IrPt₂PdSi₄ [Pm, #6], Ge_Si center (site 4 of 4), with 6.25% germanium by DFT-LDA → density of states within about 0.4 eV of the Fermi level 0.242 states/eV per atom
Bi₄V₂O₁₁ [P-1, #2], neutral vanadium-on-Bi antisite (site 2 of 2), supercell of 34 atoms by DFT (PBEsol) (remark: doubtful: two programs disagree under PBEsol) → largest spin moment on one atom 1.308 μB
perovskite ZnGeO₃ [Pnma, #62] by vdW-DF-cx+U → calculated widest gap near the Fermi level 2.464 eV, calculated gap between filled and empty levels 2.464 eV
LaPd₄Al₃ [C2/m, #12] by AM05 → density of states within about 0.4 eV of the Fermi level 0.491 states/eV per atom
ordered Cd₀.₈₇₅Hg₀.₁₂₅S₀.₈₇₅Se₀.₁₂₅ [Cm, #8] by HSE06 hybrid DFT → calculated widest gap near the Fermi level 1.815 eV, calculated gap between filled and empty levels 1.815 eV
Co4PtNi15 [P4/mmm] by DFT (PBEsol) → lattice constant a 3.498 Å, lattice constant c 17.44 Å
TaCu [P4/nmm, #129], (110) face, slab thickness = 7.9 Å by r2SCAN+SOC → work function 4.42 eV
K₂CrOF₅ [Cmcm, #63] by optB86b-vdW+U → largest spin moment on one atom 1.202 μB
V2Pt3 [I4/mmm], neutral B interstitial, 25-atom cell, Pt-rich by MS-B86bl (remark: doubtful: it includes the strain energy of another functional's geometry) → formation energy 1.19 eV
TiCoAl [I4mm], (100) surface, 7.0 Å film by r2SCAN meta-GGA → work function 3.85 eV
NaCr3O8 [C2/m], P substituting for O (site 3 of 3), 1 in 24 by r2SCAN meta-GGA → net spin moment of the cell 10 μB, largest spin moment on one atom 2.412 μB
Fe4Cu3CdO12 [Im-3], neutral O vacancy, 40-atom cell by r2SCAN meta-GGA → density of states within about 0.4 eV of the Fermi level 0.196 states/eV per atom, spin polarisation near the Fermi level 6.53 %, net spin moment of the cell 27.99 μB, largest spin moment on one atom 3.660 μB